Simulation summary

Ba2GaSbO6 [Fm-3m, no. 225]
functional: r2SCAN meta-GGA
rigidity modulus: 90 GPa
Young modulus: 227 GPa

BiHf3Si3BO16 [P-4m2, no. 115]
functional: r2SCAN+rVV10
formation energy: -3.00 eV atom⁻¹

OsSeS [Pca21]
functional: r2SCAN meta-GGA
magnetization M: 0.00 μB per atom

CsNi2Si2 [I4/mmm, no. 139], face: (0 0 1)
functional: r2SCAN meta-GGA
remark: with most of the surface rearranged
weighted surface energy of the Wulff shape: 0.50 J/m²
flatness of the equilibrium crystal shape: 2.07
elongation of the equilibrium crystal habit: 1
sphericity (Wulff construction): 0.86
formation energy of a 5-nanometer particle: -0.056 eV atom⁻¹
relative area of the {001} form in the equilibrium morphology: 28 %

BiAs3O6 [P-1]
functional: HSE06 hybrid DFT
formation energy: -1.18 eV atom⁻¹

Ag5GaSi2O8 [P-4, no. 81]
functional: r2SCAN meta-GGA
volume: 13.6 Å³/atom

BaRu(SO4)2 [P-3, no. 147]
functional: HSE06 hybrid DFT
calculated minimum direct band gap: 4.08 eV
density: 4.40 g/cm^3

RbHgF3 [Pnma, no. 62]
functional: r2SCAN meta-GGA
formation energy: -2.18 eV atom⁻¹

AgMg2AlS4 [I-42m, no. 121]
functional: r2SCAN+rVV10
elongation of the equilibrium crystal habit: 1.08
flatness of the equilibrium crystal shape: 1
percentage of total facet area from the dominant form in the equilibrium morphology: 42 %
weighted surface energy of the Wulff shape: 0.78 J/m²
formation energy of a 5-nanometer particle: -1.147 eV atom⁻¹
sphericity (Wulff construction): 0.94

RbNa2Al4Ti6N13 [P3m1, no. 156]
functional: HSE06 hybrid DFT
calculated bandgap energy: 0.00 eV

V3Mn4Al [Pmmm, no. 47]
functional: r2SCAN meta-GGA
elongation of the equilibrium crystal habit: 1.05
flatness of the equilibrium crystal shape: 1.01
weighted surface energy of the Wulff shape: 2.10 J/m²
formation energy of a 5-nanometer particle: -0.063 eV atom⁻¹
sphericity (Wulff construction): 0.95

silver thioaluminate(113) surface [P-4m2, no. 115]
functional: r2SCAN+rVV10
surface energy: 0.71 J/m²

LiGdHg10Se4S8 [Pc, no. 7]
functional: r2SCAN+rVV10
rigidity modulus: 11 GPa
Young modulus: 30 GPa

Mn3MoO6 [R3]
functional: HSE06 hybrid DFT
calculated minimum direct band gap: 2.34 eV
density: 5.19 g/cm^3
energy relative to the most stable decomposition products: 49 meV per atom

RbIn4As3S2 [P-4m2, no. 115]
functional: r2SCAN+rVV10
density: 4.93 g/cm^3
energy relative to the most stable decomposition products: 44 meV per atom
E_coh: 3.32 eV atom⁻¹

Ti5C3O2 [R-3m]
functional: r2SCAN meta-GGA
magnetization M: 0.00 μB per atom

SnAs2O7 [P21]
functional: r2SCAN meta-GGA
magnetization M: 0.00 μB per atom

cubic antiperovskite Sr3SiO
functional: r2SCAN+rVV10
density: 4.04 g/cm^3
energy relative to the most stable decomposition products: 12 meV per atom
E_coh: 4.22 eV atom⁻¹

NiSe [R3m]
functional: r2SCAN meta-GGA
remark: the magnetic order is undecided
magnetization M: 0.00 μB per atom

LuZr2TaPbC3 [R-3m, no. 166]
functional: r2SCAN meta-GGA
bulk modulus B: 159 GPa

CsSr5N10 [P4/nmm, no. 129]
functional: r2SCAN+rVV10
magnetization M: 0.01 μB per atom

KCr27S42 [P-3, no. 147]
functional: r2SCAN meta-GGA
formation energy: -0.99 eV atom⁻¹

Ni5GaTe2 [I4/mmm, no. 139]
functional: r2SCAN meta-GGA
density: 7.63 g/cm^3
energy relative to the most stable decomposition products: -43 meV per atom
E_coh: 4.10 eV atom⁻¹
density of states at the Fermi energy: 0.34 per eV per atom

GaS2 [P-4m2, no. 115]
functional: optB86b-vdW
density: 3.24 g/cm^3
energy relative to the most stable decomposition products: 254 meV per atom
density of states at the Fermi energy: 0.41 per eV per atom